DFT results

HSE06 run on rhombohedral Mn3WO6 (manganese tungsten oxide) in R-3, No. 148 (remark: not the ground state) finished: theoretical electronic band gap = 2.4 eV
HSE06 run on monoclinic Fe-Pt-Pd compound Fe2Pt3Pd2 in C2/m, No. 12 finished: theoretical electronic band gap = 0.0 eV
PET-OMat-S (machine-learned potential) run on hexagonal ZnTi4SiC2 in P-6m2, No. 187 finished: single-crystal elastic constant C44 = 73.48 GPa, Poisson's ratio (Voigt–Reuss–Hill average) = 0.238, longitudinal sound velocity v_l (polycrystalline) = 7.239 km s⁻¹, transverse sound velocity v_t of the polycrystalline aggregate = 4.246 km s⁻¹, Debye temperature derived from elastic moduli = 589.7 K
PBEsol run on orthorhombic Cu4CdHgBr8 (copper cadmium mercury bromide) in Amm2, No. 38 finished: optical extinction coefficient at a wavelength of 193 nm = 0.667
r2SCAN+rVV10 run on orthorhombic Fe-Mn-Pt-Au compound FeMnPtAu5 in Pmm2, No. 25 finished: magnetic moment per atom = 1.0 μ_B/atom
LDA run on SrRuO3 in I4/mcm, at 1.5 GPa finished: theoretical electronic band gap = 0.0 eV; vs expt.: SrRuO3 (Pnma) at ambient pressure: band gap = 0 eV (a metal, no gap)
HSE06+D3 run on Sn2PtS3Se3 in P3m1, +1% uniaxial strain along [1-100] finished: average transverse strain = -0.334 %
MACE-MPA-0 (machine-learned potential) run on hexagonal Ce-Li-Zn compound CeLi2Zn3 in P6/mmm, No. 191 finished: softest optical mode frequency at q = 0 (negative if unstable) = 70.75 cm⁻¹
PBEsol run on hexagonal La-Au-Pb compound LaAuPb in P63mc, No. 186 finished: compression modulus = 71 GPa
r²SCAN run on tetragonal ordered NiGe0.25Si0.75 in P4mm, No. 99 finished: formation energy from the elements = -0.3 eV per atom
PBEsol run on tetragonal Ba-Ag-In-Sn compound Ba2Ag4InSn3 in P-4m2, No. 115 finished: compression modulus = 58 GPa
rev-vdW-DF2 run on orthorhombic zirconium pentatelluride (ZrTe5) in Cmcm, No. 63, -3% equibiaxial strain in (001), other strain components zero finished: energy relative to the unstrained structure = 12.39 meV/atom, average in-plane stress (σ_xx + σ_yy)/2 (tensile > 0) = -2.130 GPa